DFT results

## α-AlF3(11-20), reaction Al(HCOO)2* + F* + HCOOH(g) → Al(HCOO)3* + HF(g) at a top Al atom (originally bonded to 5 F), 1.39 nm² cell
r²SCAN+rVV10 results
remark: not checked against measurements; a state may be metastable
ΔE of ligand uptake: -0.16 eV

## unmodified (-111) face of monoclinic-phase ZrO2, reaction Zr(CH3COO)2* + CH3COOH(g) → Zr(CH3COO)3* + H* (on O) at a top Zr atom (originally bonded to 6 O), A = 1.33 nm² per surface cell
HSE06-D3(BJ)//r²SCAN+rVV10 results
remark: not checked against measurements; a state may be metastable
ΔE of ligand uptake: -1.93 eV